DFT results

Ca1 F6 Fe1 (space group P4₂/mcm) was studied in r2SCAN+U, where its net magnetic moment equals 0.00 μB per atom.

Within r2SCAN, lithium orthoantimonate (space group Cmcm) is found to have a net magnetic moment of 0.00 μB per atom.